Computed values

Formula, Symmetry, System, Functional, Remark, Result
periclase (MgO), -, "substitutional selenium impurity at the oxygen site, neutral", PBEsol (partly with r2SCAN force constants) + T-matrix, not checked against measurements, "minimum resonant phonon-scattering frequency, sharp or broad, from the phase shifts δ(ω) 4.9 THz"
zinc-blende GaP, "F-43m, No. 216", substitutional gold impurity at the gallium site, DFT-HSE06, may be too deep, luminescence band width at room temperature for capture of a hole by the defect with charge -2 0.22 eV